Calculations on Ba5MgGa2 (I4/mcm) with r2SCAN yield a density of 3.97 g/cm³.

With r2SCAN, we obtain for Ag5VO4F2 (Amm2) (remark: elastically unstable) a density of 6.69 g/cm³.

With r²SCAN+rVV10, we obtain for Cs2SiAs2 (Ibam) a density of 4.22 g/cm³.

Calculations on Sr2AuGa7 (P4mm) with r2SCAN yield a density of 6.81 g/cm³.

Calculations on Sc2Mg3Cu2 (Cmmm) with r2SCAN (remark: elastically unstable) yield a density of 3.49 g/cm³.

With r2SCAN, we obtain for CuSn2SeS3 (R-3m) a density of 5.12 g/cm³.

Calculations on Zr4TiNi (P4/mcc) with r2SCAN yield a density of 6.46 g/cm³.

With r2SCAN, we obtain for MgIn14Bi (Amm2) a density of 7.22 g/cm³.